Compound; Space group; System; Functional; Near-Fermi-level density of states (DOS, window half-width ≈ 0.2 eV) [states/eV per atom]
ordered PtGe0.5Si0.5; -; (100)-oriented film, approximately 7 Å in thickness, {110}-oriented in the parent tetragonal frame, tin in place of the outermost germanium; PBEsol; 0.340
trigonal barium silicide(11-20) slab; P-3m1; d_slab = 10.1 Å; PBE; 0.321